Calculated properties

rev-vdW-DF2 predicts that ordered W₀.₅Mo₀.₅PBr [P-6m2] (at 1 GPa) has an a-axis lattice constant of 3.213 Å, a unit-cell parameter c of 12.34 Å, a mass density of 7.551 g cm⁻³, a mean distance to the closest neighbouring atom of 2.548 Å, a minimum first-shell distance around Mo of 2.639 Å and a d_max from Mo to its first coordination shell of 2.639 Å.
DFT (r2SCAN) predicts that CdZnSSe [Pmm2] has a Voigt–Reuss–Hill shear modulus of 22.80 GPa, a Young's modulus E in the Hill approximation of 61.11 GPa, a polycrystalline Poisson's ratio ν (Hill average) of 0.340, a speed of sound (longitudinal, polycrystalline) of 4.322 km/s and a transverse acoustic velocity vT in polycrystalline form of 2.128 km/s.